| Compound | Symmetry | Case | Method | net magnetization [Bohr magnetons per atom] |
|---|---|---|---|---|
| BiVBr6 | - | sheet, ε_xx = +3%, other strain components zero, x ∥ shortest lattice vector | DFT-PBEsol | 0.25 |
| rhombohedral InVO3 | R32 | - | DFT-PBE | 0.40 |
| monoclinic TiV2NbO8 | Pm | biaxially strained by -1% in the (010) plane | DFT-PBEsol | 0.24 |
| FeRhPd2 | Fm-3m | - | DFT-PBEsol | 0.91 |